DFT results

Within PET-OMat-S (machine-learned potential), ordered Ga0.4Al0.6P0.6As0.4 (space group #160) (+1.5% biaxial strain in the (0001) plane, other dimensions held) is found to have an energy relative to the unstrained structure of 5.434 meV atom⁻¹ and a direction-averaged in-plane stress σip (positive for tension) of 2.560 GPa. Pb2Bi2Se5 (space group #164) (-1% biaxial strain in the (0001) plane) was studied in rev-vdW-DF2, where its energy relative to the unstrained structure equals 1.592 meV atom⁻¹ and its direction-averaged in-plane stress σip (positive for tension) equals -0.777 GPa. Within GGA-PBE, TaW6 (space group I4/mmm) (+0.75% biaxial strain in the (001) plane) is found to have an energy relative to the unstrained structure of 3.044 meV atom⁻¹ and a direction-averaged in-plane stress σip (positive for tension) of 3.959 GPa. Ir2Cu (space group #140) (+1% biaxial strain in the (001) plane) was studied in PET-OMAD-S (machine-learned potential), where its energy relative to the unstrained structure equals 3.314 meV atom⁻¹ and its direction-averaged in-plane stress σip (positive for tension) equals 3.962 GPa. Within SevenNet-0 (machine-learned potential), CuCrTe2 (space group P-4m2) (-1% uniaxial strain along [100]) is found to have an energy relative to the unstrained structure of 0.251 meV atom⁻¹ and a stress along the uniaxial loading direction (positive for tension) of -0.269 GPa. Within GGA-PBEsol, rhombohedral AgBiSe2 (+2.4% biaxial strain in the (11-20) plane, other dimensions held) is found to have an energy relative to the unstrained structure of 11.73 meV atom⁻¹ and a direction-averaged in-plane stress σip (positive for tension) of 3.009 GPa. Within MACE-MPA-0 (machine-learned potential), TlIn3SbBi3 (space group #38) (+3% biaxial strain in the (001) plane, other dimensions held) is found to have an energy relative to the unstrained structure of 10.50 meV atom⁻¹ and a direction-averaged in-plane stress σip (positive for tension) of 1.721 GPa. Within rigid-ion Morse (force field), ZnNi3O4 (space group #166) (-1% biaxial strain in the (0001) plane) is found to have an energy relative to the unstrained structure of 2.290 meV atom⁻¹ and a direction-averaged in-plane stress σip (positive for tension) of -4.072 GPa. W3Mo4 (space group Fmmm) (-0.8% biaxial strain in the (001) plane) was studied in EAM (force field), where its energy relative to the unstrained structure equals 3.239 meV atom⁻¹ and its direction-averaged in-plane stress σip (positive for tension) equals -4.180 GPa. Within GGA-PBEsol, K2TaSbO6 (space group #123) (+2% uniaxial strain along [110]) is found to have an energy relative to the unstrained structure of 4.153 meV atom⁻¹ and a stress along the uniaxial loading direction (positive for tension) of 5.458 GPa. t-HfO2 (+1.5% biaxial strain in the (001) plane) was studied in GGA-PBE, where its energy relative to the unstrained structure equals 8.354 meV atom⁻¹ and its direction-averaged in-plane stress σip (positive for tension) equals 8.139 GPa. R8 Si (+0.5% biaxial strain in the (0001) plane) was studied in SCC-DFTB (tight binding), where its energy relative to the unstrained structure equals 0.581 meV atom⁻¹ and its direction-averaged in-plane stress σip (positive for tension) equals 1.023 GPa. Within MACE-MPA-0 (machine-learned potential), ordered In0.5Ga0.5Te0.5Se0.5 (space group #46) (-1% uniaxial strain along [100]) is found to have an energy relative to the unstrained structure of 0.491 meV atom⁻¹ and a stress along the uniaxial loading direction (positive for tension) of -0.534 GPa. RbAgO (space group #139) (-1.5% biaxial strain in the (100) plane, other dimensions held) was studied in r²SCAN, where its energy relative to the unstrained structure equals 2.716 meV atom⁻¹ and its direction-averaged in-plane stress σip (positive for tension) equals -1.098 GPa. Within MACE-MPA-0 (machine-learned potential), ordered In1.5Ga1.5N2Sb (space group #8) (+3% biaxial strain in the (100) plane, other dimensions held) is found to have an energy relative to the unstrained structure of 11.59 meV atom⁻¹ and a direction-averaged in-plane stress σip (positive for tension) of 2.542 GPa. Within revPBE, orthorhombic BaTiO3 (+1.2% biaxial strain in the (100) plane) is found to have an energy relative to the unstrained structure of 1.112 meV atom⁻¹ and a direction-averaged in-plane stress σip (positive for tension) of 0.956 GPa. ordered Ga0.5Al0.5P (space group #8) (-0.8% biaxial strain in the (001) plane) was studied in GGA-PBE, where its energy relative to the unstrained structure equals 1.303 meV atom⁻¹ and its direction-averaged in-plane stress σip (positive for tension) equals -1.250 GPa. Within rigid-ion Morse (force field), ordered Mg0.5Zn0.5O (space group #156) (-1.5% uniaxial strain along [0001]) is found to have an energy relative to the unstrained structure of 0.505 meV atom⁻¹ and a stress along the uniaxial loading direction (positive for tension) of -0.861 GPa. Within r2SCAN+D3(BJ), ordered Sn0.5Ge0.5Se2 (space group #164) (+1.2% uniaxial strain along [0001]) is found to have an energy relative to the unstrained structure of 0.183 meV atom⁻¹ and a stress along the uniaxial loading direction (positive for tension) of 0.303 GPa. Ce2SnSiO8 (space group I-4m2) (-2% biaxial strain in the (110) plane) was studied in GGA-PBE, where its energy relative to the unstrained structure equals 6.320 meV atom⁻¹ and its direction-averaged in-plane stress σip (positive for tension) equals -3.572 GPa. Hf2Zr3CN4 (space group #107) (+1% uniaxial strain along [110]) was studied in PET-OMat-S (machine-learned potential), where its energy relative to the unstrained structure equals 1.615 meV atom⁻¹ and its stress along the uniaxial loading direction (positive for tension) equals 4.199 GPa. sudburyite (PdSb) (+4.5% biaxial strain in the (10-10) plane) was studied in MACE-MPA-0 (machine-learned potential), where its energy relative to the unstrained structure equals 24.99 meV atom⁻¹ and its direction-averaged in-plane stress σip (positive for tension) equals 3.966 GPa. Within r²SCAN, CdZnO2 (space group P3m1) (+1.5% biaxial strain in the (0001) plane, other dimensions held) (remark: doubtful: it includes the strain energy of another functional's geometry) is found to have an energy relative to the unstrained structure of 18.51 meV atom⁻¹. Ba3ZrTi2O9 (space group #65) (+1.6% uniaxial strain along [100], other dimensions held) was studied in PET-OMAD-S (machine-learned potential), where its energy relative to the unstrained structure equals 3.085 meV atom⁻¹ and its stress along the uniaxial loading direction (positive for tension) equals 4.590 GPa.